Calculated properties

DFT-r2SCAN predicts that La2 Pd12 Si7 (P3̄) (remark: metallic, and in good metals electrons carry most of the heat) has a Pugh's ratio B/G of 2.72, a longitudinal sound velocity of 5.18 km/s, a S-wave velocity VS of 2.57 km/s, an average acoustic velocity of 2.89 km/s, a characteristic Debye temperature Θ of 340 K and a minimum lattice thermal conductivity κ_min of 0.90 W/(m·K). DFT-r2SCAN gives epsilon-Mg₂₃Al₃₀ (remark: metallic, and in good metals electrons carry most of the heat) a Pugh's ratio B/G of 3.03, a longitudinal sound velocity of 6.28 km/s, a S-wave velocity VS of 3.01 km/s, an average acoustic velocity of 3.38 km/s, a characteristic Debye temperature Θ of 378 K and a minimum lattice thermal conductivity κ_min of 0.97 W/(m·K). DFT-r2SCAN gives CuNi2Te4 (Fd-3m) (remark: metallic, and in good metals electrons carry most of the heat) a Pugh's ratio B/G of 2.78, a longitudinal sound velocity of 3.89 km/s, a S-wave velocity VS of 1.92 km/s, an average acoustic velocity of 2.15 km/s, a characteristic Debye temperature Θ of 227 K and a minimum lattice thermal conductivity κ_min of 0.54 W/(m·K). DFT-r2SCAN predicts that Ni8 Te1 (I4/mmm) (remark: metallic, and in good metals electrons carry most of the heat) has a Pugh's ratio B/G of 2.44, a longitudinal sound velocity of 5.51 km/s, a S-wave velocity VS of 2.84 km/s, an average acoustic velocity of 3.18 km/s, a characteristic Debye temperature Θ of 419 K and a minimum lattice thermal conductivity κ_min of 1.2 W/(m·K). DFT-r2SCAN predicts that Ba1 La2 O5 Pd1 (P4/mbm) has a Pugh's ratio B/G of 2.37, a longitudinal sound velocity of 5.21 km/s, a S-wave velocity VS of 2.71 km/s, an average acoustic velocity of 3.03 km/s, a characteristic Debye temperature Θ of 361 K and a minimum lattice thermal conductivity κ_min of 0.95 W/(m·K). DFT-r2SCAN predicts that Al2 C1 Pt1 Ti3 (Fd3̄m) (remark: metallic, and in good metals electrons carry most of the heat) has a Pugh's ratio B/G of 1.72, a longitudinal sound velocity of 6.82 km/s, a S-wave velocity VS of 3.90 km/s, an average acoustic velocity of 4.34 km/s, a characteristic Debye temperature Θ of 536 K and a minimum lattice thermal conductivity κ_min of 1.4 W/(m·K). DFT-r2SCAN predicts that In3 Sc2 Sr1 (P4/mmm) (remark: metallic, and in good metals electrons carry most of the heat) has a Pugh's ratio B/G of 2.07, a longitudinal sound velocity of 3.91 km/s, a S-wave velocity VS of 2.12 km/s, an average acoustic velocity of 2.36 km/s, a characteristic Debye temperature Θ of 239 K and a minimum lattice thermal conductivity κ_min of 0.52 W/(m·K). DFT-r2SCAN gives La4RhPtAu2 (P2/m) (remark: metallic, and in good metals electrons carry most of the heat) a Pugh's ratio B/G of 2.71, a longitudinal sound velocity of 3.26 km/s, a S-wave velocity VS of 1.62 km/s, an average acoustic velocity of 1.82 km/s, a characteristic Debye temperature Θ of 178 K and a minimum lattice thermal conductivity κ_min of 0.39 W/(m·K).